Calculated properties

a-InGaZnO₄ model prepared by cooling at 270 K/ps, O atom (bonded to 1 In, 2 Ga and 1 Zn; to 1 In and 2 Ga without the defect; 3.03 Å from the defect) at an O vacancy (charge 0; the missing O was bonded to 1 In and 2 Ga; nearest metals Ga at 1.4 Å, Ga at 1.5 Å, In at 2.3 Å, In at 3.3 Å and In at 3.7 Å)
functional: DFT (r2SCAN)
remark: not checked against measurements; a learned potential made the glass; includes a lasting rearrangement of the glass; with the core hole its sign may differ
initial-state O 1s binding-energy shift (relative to its element's mean in the defect-free film): 0.60 eV
initial-state O 1s binding-energy shift (relative to the same atom without the defect): 0.26 eV